Simulation summary

Ba2ScHO3 [I4mm] | r²SCAN | shear modulus G 44 GPa | tensile modulus 111 GPa
L21 GdCu2In | GGA-PBE | shear modulus G 34.6 GPa | tensile modulus 91 GPa
PdSe2 [Pa-3] | r²SCAN | shear modulus G 14 GPa | tensile modulus 39 GPa
Y2ScIn3 [P4/mmm] | GGA-PBE | shear modulus G 24 GPa | tensile modulus 64 GPa
GdRh [Pm-3m] | GGA-PBE | shear modulus G 28.7 GPa | tensile modulus 79 GPa
LiCaN [Pnma] | r²SCAN | shear modulus G 43.3 GPa | tensile modulus 109 GPa
Ni2SiO4 [Fd-3m] | r²SCAN+U | shear modulus G 110 GPa | tensile modulus 283 GPa; vs expt.: shear modulus = 106 GPa (spinel, single crystal, 298 K)
MnHfF8 [C2/c] | r²SCAN+rVV10 | shear modulus G 47 GPa | tensile modulus 120 GPa
CaLaIn4 [P6_3/mmc] | r²SCAN | shear modulus G 28 GPa | tensile modulus 69 GPa
YGeB [P-6m2] | r²SCAN | shear modulus G 88 GPa | tensile modulus 212 GPa
NaMnP [P4/nmm] | r²SCAN | shear modulus G 33 GPa | tensile modulus 81 GPa